Computed values

Cu$_4$Pt (#87)
functional: DFT (r2SCAN)
density of states within about 0.2 eV of the Fermi level: 0.312 states/eV per atom

HfGeTe (#129)
functional: DFT (LDA)
density of states within about 0.2 eV of the Fermi level: 0.209 states/eV per atom

Si$_5$CGe$_4$ (#119)
functional: DFT (r2SCAN)
density of states within about 0.2 eV of the Fermi level: 0.029 states/eV per atom

CuPt$_2$Hf (#123)
functional: optB88-vdW
density of states within about 0.2 eV of the Fermi level: 0.632 states/eV per atom
mean Fermi velocity: 3.561 10⁵ m/s

Al$_2$Cu$_3$Y (#191)
functional: BEEF-vdW
density of states within about 0.2 eV of the Fermi level: 0.474 states/eV per atom

ZrLaGe (#129)
functional: r²SCAN+SOC
density of states within about 0.2 eV of the Fermi level: 1.252 states/eV per atom

PbGe7 (P-4m2)
functional: DFT (LDA)
density of states within about 0.2 eV of the Fermi level: 0.036 states/eV per atom
shear modulus (Hill average): 42.43 GPa
Young's modulus (Hill average): 104.2 GPa
elastic constant C11: 124.8 GPa
elastic constant C12: 25.77 GPa
elastic constant C13: 41.36 GPa

Ni$_5$Ta (#12)
functional: r²SCAN+rVV10
density of states within about 0.2 eV of the Fermi level: 0.774 states/eV per atom

MoPt2Ag (P4/mmm)
functional: HSE12s
density of states within about 0.2 eV of the Fermi level: 0.414 states/eV per atom
mean Fermi velocity: 6.441 10⁵ m/s
shear modulus (Hill average): 90.30 GPa
Young's modulus (Hill average): 235.5 GPa
elastic constant C11: 375.7 GPa
elastic constant C12: 95.73 GPa

CoLaP (#109), biaxially strained by +1.6% in the (001) plane, cell otherwise fixed
functional: DFT (PBEsol)
density of states within about 0.2 eV of the Fermi level: 1.043 states/eV per atom
energy relative to the unstrained cell: 7.719 meV/atom
mean in-plane stress, positive in tension: 4.062 GPa

ZnPt$_4$Mg$_3$ (#139)
functional: hybrid DFT (HSE06)
density of states within about 0.2 eV of the Fermi level: 0.182 states/eV per atom

MgPSe (#31)
functional: DFT (r2SCAN)
density of states within about 0.2 eV of the Fermi level: 0.338 states/eV per atom
Drude plasma energy (mean over directions): 3.311 eV
resistivity times mean free path, ρλ (mean over directions): 26.82 10⁻¹⁶ Ω m²

AlCu$_2$ (#225), at the lattice parameters of Au$_2$Al
functional: DFT (PBEsol)
density of states within about 0.2 eV of the Fermi level: 0.450 states/eV per atom
mean Fermi velocity: 10.02 10⁵ m/s
Drude plasma energy (mean over directions): 8.381 eV
resistivity times mean free path, ρλ (mean over directions): 7.415 10⁻¹⁶ Ω m²

ZnNiY$_2$C (#123)
functional: r²SCAN+rVV10
density of states within about 0.2 eV of the Fermi level: 0.774 states/eV per atom

CoMn$_2$Si (#216), at the lattice parameters of Mn$_2$RuSi
functional: DFT (r2SCAN)
remark: doubtful: a control may not isolate what it is meant to, or may not be quite as described
density of states within about 0.2 eV of the Fermi level: 0.907 states/eV per atom
mean Fermi velocity: 2.942 10⁵ m/s
spin polarisation near the Fermi level: -57.84 %
largest spin moment on one atom: 3.518 μB

LiCu3 (Pm-3m), +3.6% shear strain between [110] and [001]
functional: DFT (PBEsol)
remark: doubtful
density of states within about 0.2 eV of the Fermi level: 0.340 states/eV per atom
mean Fermi velocity: 7.363 10⁵ m/s

Au2AgZn (P4/mmm), at 16 GPa
functional: MS-B86bl
density of states within about 0.2 eV of the Fermi level: 0.255 states/eV per atom
mean Fermi velocity: 12.21 10⁵ m/s

Mg2Pd3Sn (P-3m1)
functional: DFT (PBEsol)
density of states within about 0.2 eV of the Fermi level: 0.349 states/eV per atom
shear modulus (Hill average): 36.43 GPa
Young's modulus (Hill average): 99.32 GPa
elastic constant C11: 194.0 GPa
elastic constant C12: 91.84 GPa
elastic constant C13: 74.55 GPa

InSr$_3$O (#221), at the lattice parameters of Ba$_3$InO
functional: DFT (r2SCAN)
density of states within about 0.2 eV of the Fermi level: 0.761 states/eV per atom
Drude plasma energy (mean over directions): 3.105 eV
resistivity times mean free path, ρλ (mean over directions): 21.92 10⁻¹⁶ Ω m²

In$_2$NaKSi$_2$ (#99)
functional: hybrid DFT (HSE06)
density of states within about 0.2 eV of the Fermi level: 0.125 states/eV per atom

Nb$_2$Ti (#139)
functional: N12
density of states within about 0.2 eV of the Fermi level: 1.814 states/eV per atom
mean Fermi velocity: 3.216 10⁵ m/s
Drude plasma energy (mean over directions): 6.183 eV
Drude plasma energy (in the basal plane): 6.682 eV
Drude plasma energy (along c): 5.041 eV
resistivity times mean free path, ρλ (mean over directions): 5.041 10⁻¹⁶ Ω m²

ScIn (#123)
functional: PBEsol+SOC
density of states within about 0.2 eV of the Fermi level: 0.983 states/eV per atom

SrAlSi (Cmcm), on the lattice of CaAlSi
functional: DFT (r2SCAN)
density of states within about 0.2 eV of the Fermi level: 0.477 states/eV per atom
Drude plasma energy (mean over directions): 4.392 eV
resistivity times mean free path, ρλ (mean over directions): 15.88 10⁻¹⁶ Ω m²

CrB-type scandium monosilicide (#63), external pressure of 2.5 GPa
functional: hybrid DFT (HSE06)
density of states within about 0.2 eV of the Fermi level: 0.396 states/eV per atom
mean Fermi velocity: 5.740 10⁵ m/s